formula; system; functional; remark; result
2H-WS2 (P63/mmc) with As on 1.56% of the S sites (5.7×10²⁰ cm⁻³); bulk layered crystal, periodic array of neutral dopants, at the undoped r2SCAN+rVV10 lattice, site symmetry 3m; r2SCAN+rVV10; not checked against measurements; "mean radius R1 of the first coordination shell of As 2.540 Å; As displacement from the substitutional site 0.19 Å; mean nearest-neighbour distance at the substitution site in the pristine host 2.409 Å"
1.85 at.% As-substituted Si (Fd-3m, impurity density 9.2×10²⁰ cm⁻³); neutral dopants in a periodic supercell, lattice constants fixed at the undoped r2SCAN values, -43m site symmetry; DFT-r2SCAN; not checked against measurements; "mean radius R1 of the first coordination shell of As 2.430 Å; As displacement from the substitutional site 0.00 Å; mean nearest-neighbour distance at the substitution site in the pristine host 2.357 Å"
Si3Ge (P-4m2) with As on 6.25% of the Ge sites (7.5×10²⁰ cm⁻³); ordered alloy, periodic array of neutral dopants, at the undoped r2SCAN lattice, site symmetry -42m; DFT-r2SCAN; not checked against measurements; "mean radius R1 of the first coordination shell of As 2.430 Å; As displacement from the substitutional site 0.00 Å; mean nearest-neighbour distance at the substitution site in the pristine host 2.396 Å"
3C-SiC:As (F-43m, [As] = 3.0×10²¹ cm⁻³, 6.25% of C sites); neutral dopants in a periodic supercell, lattice constants fixed at the undoped r2SCAN values, -43m site symmetry; DFT-r2SCAN; not checked against measurements; "mean radius R1 of the first coordination shell of As 2.198 Å; As displacement from the substitutional site 0.00 Å; mean nearest-neighbour distance at the substitution site in the pristine host 1.887 Å"
As-doped 2H-WSe2 (P63/mmc, 6.25% of Se sites substituted, 2.0×10²¹ cm⁻³); bulk layered crystal, periodic array of neutral dopants, at the undoped r2SCAN+rVV10 lattice, site symmetry 3m; r2SCAN+rVV10; not checked against measurements; "mean radius R1 of the first coordination shell of As 2.531 Å; As displacement from the substitutional site 0.06 Å; mean nearest-neighbour distance at the substitution site in the pristine host 2.533 Å"
4H polytype of SiC (P6₃mc) with arsenic substituted for 2.78% of its silicon atoms (1.3×10²¹ dopants per cm³); periodic array of neutral dopants, site beside 4 C (quasi-cubic), at the undoped r2SCAN lattice, site symmetry 3m; DFT-r2SCAN; "not checked against measurements; another form is close in energy, and other methods may prefer it"; "mean radius R1 of the first coordination shell of As 1.929 Å; minimum nearest-neighbor bond length d_min of As 1.929 Å; largest distance from As to a nearest neighbor 1.930 Å; As displacement from the substitutional site 0.01 Å; mean nearest-neighbour distance at the substitution site in the pristine host 1.885 Å; mean linear eigenstrain of the cell 0.131 %"